Relaxed structures from a DFT study of Sn on Ge's site next to interstitial H in Ge (Fd-3m); at the measured lattice

They can include metastable forms, forms that only their symmetry keeps from distorting, and reference structures, such as a clean host or a free molecule. Many lattices were held, and may come from another functional. Learned potentials proposed many of the starting structures, and made any amorphous part.

A supercell with the defect (215 Ge, 1 H and 1 Sn atoms, net moment 1 μB), relaxed in HSE06:
217
Lattice="-16.9712 0.0001 0 -0.0001 16.9732 0 0 0 -16.9735" pbc="T T T"
Ge -16.25 0.687 -16.299
Ge -10.582 0.686 -16.274
Ge -4.954 0.7 -16.268
Ge -13.391 3.447 -16.31
Ge -7.775 3.532 -16.269
Ge -2.141 3.55 -16.299
Ge -16.353 6.409 -16.31
Ge -10.613 6.358 -16.259
Ge -4.953 6.368 -16.27
Ge -13.443 9.188 -16.259
Ge -7.786 9.19 -16.265
Ge -2.142 9.218 -16.274
Ge -16.268 12.026 -16.268
Ge -10.61 12.015 -16.264
Ge -4.959 12.024 -16.268
Ge -13.432 14.848 -16.27
Ge -7.777 14.843 -16.267
Ge -2.129 14.847 -16.268
Ge -11.98 2.092 -14.862
Ge -6.36 2.121 -14.856
Ge -0.757 2.071 -14.945
Ge -9.185 4.95 -14.852
Ge -3.541 4.954 -14.856
Ge -6.365 7.783 -14.854
Ge -0.736 7.821 -14.862
Ge -14.85 10.617 -14.852
Ge -12.018 13.436 -14.854
Ge -6.37 13.431 -14.852
Ge -0.708 13.441 -14.857
Ge -3.558 16.244 -14.856
Ge -14.846 16.261 -14.856
Sn -14.923 4.876 -14.778
Ge -12.018 7.782 -14.845
Ge -9.192 10.608 -14.849
Ge -3.545 10.619 -14.849
Ge -9.182 16.256 -14.849
Ge -13.403 0.687 -13.451
Ge -2.141 0.688 -13.469
Ge -2.141 6.398 -13.451
Ge -7.773 0.704 -13.437
Ge -10.599 3.535 -13.437
Ge -4.953 3.536 -13.437
Ge -7.776 6.367 -13.434
Ge -16.265 9.202 -13.437
Ge -10.603 9.198 -13.432
Ge -4.957 9.198 -13.436
Ge -13.433 12.026 -13.434
Ge -7.783 12.018 -13.435
Ge -2.124 12.029 -13.437
Ge -16.265 14.849 -13.437
Ge -10.603 14.844 -13.436
Ge -4.962 14.84 -13.435
Ge -13.392 6.408 -13.348
Ge -16.563 3.236 -13.137
H -0.54 2.293 -12.189
Ge -14.756 2.071 -11.972
Ge -9.184 2.121 -12.022
Ge -3.52 2.132 -12.034
Ge -11.98 4.96 -11.993
Ge -6.36 4.955 -12.022
Ge -0.757 5.044 -11.972
Ge -14.84 7.821 -11.993
Ge -9.186 7.784 -12.021
Ge -3.546 7.79 -12.016
Ge -12.016 10.615 -12.021
Ge -6.364 10.616 -12.021
Ge -0.708 10.617 -12.022
Ge -14.845 13.441 -12.022
Ge -9.185 13.438 -12.021
Ge -3.532 13.444 -12.023
Ge -12.011 16.256 -12.016
Ge -6.357 16.27 -12.023
Ge -0.696 16.282 -12.034
Ge -16.233 0.688 -10.589
Ge -10.601 0.705 -10.606
Ge -4.941 0.713 -10.614
Ge -13.403 3.55 -10.589
Ge -7.773 3.536 -10.606
Ge -2.141 3.568 -10.589
Ge -16.25 6.398 -10.588
Ge -10.583 6.373 -10.587
Ge -4.954 6.367 -10.601
Ge -13.427 9.218 -10.587
Ge -7.778 9.2 -10.604
Ge -2.124 9.2 -10.606
Ge -16.264 12.029 -10.605
Ge -10.601 12.024 -10.604
Ge -4.946 12.029 -10.607
Ge -13.434 14.847 -10.601
Ge -7.772 14.855 -10.607
Ge -2.116 14.86 -10.614
Ge -12.011 2.115 -9.184
Ge -6.357 2.122 -9.198
Ge -0.697 2.133 -9.21
Ge -9.182 4.947 -9.184
Ge -14.846 4.954 -9.189
Ge -3.558 4.955 -9.172
Ge -12.017 7.784 -9.19
Ge -6.368 7.785 -9.191
Ge -0.713 7.79 -9.184
Ge -14.853 10.619 -9.184
Ge -9.19 10.611 -9.188
Ge -3.538 10.615 -9.192
Ge -12.016 13.434 -9.191
Ge -6.359 13.442 -9.194
Ge -0.707 13.444 -9.198
Ge -14.846 16.244 -9.172
Ge -9.186 16.264 -9.192
Ge -3.53 16.273 -9.2
Ge -13.434 0.699 -7.775
Ge -7.772 0.706 -7.783
Ge -2.116 0.712 -7.788
Ge -16.265 3.536 -7.776
Ge -10.603 3.535 -7.772
Ge -4.962 3.534 -7.767
Ge -13.432 6.368 -7.776
Ge -7.777 6.366 -7.771
Ge -2.129 6.367 -7.775
Ge -16.265 9.198 -7.772
Ge -10.606 9.195 -7.771
Ge -4.953 9.197 -7.776
Ge -13.434 12.024 -7.771
Ge -7.775 12.026 -7.778
Ge -2.123 12.029 -7.783
Ge -16.266 14.84 -7.767
Ge -10.604 14.848 -7.777
Ge -4.946 14.856 -7.784
Ge -14.845 2.12 -6.369
Ge -9.185 2.12 -6.365
Ge -3.532 2.122 -6.372
Ge -12.018 4.953 -6.364
Ge -6.37 4.95 -6.359
Ge -0.708 4.955 -6.369
Ge -14.848 7.783 -6.364
Ge -9.195 7.78 -6.357
Ge -3.539 7.785 -6.362
Ge -12.021 10.607 -6.357
Ge -6.366 10.611 -6.364
Ge -0.709 10.616 -6.365
Ge -14.85 13.431 -6.359
Ge -9.19 13.436 -6.364
Ge -3.535 13.443 -6.37
Ge -12.016 16.263 -6.362
Ge -6.359 16.266 -6.371
Ge -0.707 16.27 -6.372
Ge -16.265 0.704 -4.957
Ge -10.601 0.702 -4.952
Ge -4.946 0.706 -4.957
Ge -13.433 3.532 -4.954
Ge -2.124 3.536 -4.957
Ge -16.268 6.367 -4.954
Ge -4.959 6.366 -4.952
Ge -2.126 9.2 -4.952
Ge -4.952 12.026 -4.954
Ge -13.434 14.843 -4.952
Ge -7.775 14.85 -4.954
Ge -2.123 14.855 -4.957
Ge -7.783 3.534 -4.946
Ge -10.61 6.363 -4.944
Ge -13.437 9.191 -4.943
Ge -7.783 9.195 -4.947
Ge -16.266 12.018 -4.946
Ge -10.606 12.019 -4.947
Ge -12.016 2.12 -3.543
Ge -6.363 2.12 -3.544
Ge -0.708 2.121 -3.545
Ge -9.192 4.948 -3.537
Ge -3.545 4.948 -3.547
Ge -14.85 4.95 -3.544
Ge -12.024 7.776 -3.53
Ge -6.372 7.78 -3.534
Ge -0.708 7.785 -3.543
Ge -14.852 10.609 -3.537
Ge -9.196 10.605 -3.533
Ge -3.542 10.611 -3.539
Ge -12.021 13.429 -3.535
Ge -6.366 13.436 -3.539
Ge -0.709 13.438 -3.544
Ge -14.853 16.256 -3.548
Ge -9.19 16.26 -3.539
Ge -3.538 16.264 -3.543
Ge -13.427 0.686 -2.147
Ge -7.777 0.703 -2.128
Ge -2.124 0.705 -2.128
Ge -16.264 3.535 -2.13
Ge -10.603 3.532 -2.126
Ge -4.957 3.535 -2.126
Ge -13.443 6.358 -2.116
Ge -7.786 6.363 -2.119
Ge -2.143 6.373 -2.146
Ge -16.269 9.198 -2.126
Ge -10.612 9.189 -2.117
Ge -4.958 9.195 -2.123
Ge -13.438 12.015 -2.119
Ge -7.783 12.018 -2.123
Ge -2.126 12.024 -2.128
Ge -16.265 14.844 -2.126
Ge -10.606 14.843 -2.123
Ge -4.953 14.848 -2.125
Ge -14.84 2.092 -0.749
Ge -9.186 2.12 -0.712
Ge -3.546 2.115 -0.718
Ge -12.018 4.945 -0.71
Ge -6.365 4.953 -0.711
Ge -0.736 4.961 -0.749
Ge -14.856 7.782 -0.71
Ge -9.199 7.776 -0.704
Ge -3.539 7.784 -0.712
Ge -12.024 10.602 -0.704
Ge -6.372 10.607 -0.708
Ge -0.709 10.615 -0.712
Ge -14.848 13.436 -0.711
Ge -9.194 13.429 -0.708
Ge -3.539 13.434 -0.713
Ge -12.017 16.262 -0.712
Ge -6.368 16.263 -0.713
Ge -0.713 16.256 -0.718
